Calculated properties

Formula	Case	Method	Remark	E_a (overall, without ZPE) [eV]
nitrogen diffusion from below toward the W(100) surface	N areal density 1.2 nm⁻², from the energetically preferred site 2.15–4.3 Å below the surface to that in the top 2.15 Å	RPBE on rescaled rev-vdW-DF2 geometries	the same calculation in rev-vdW-DF2 missed its lab check	0.77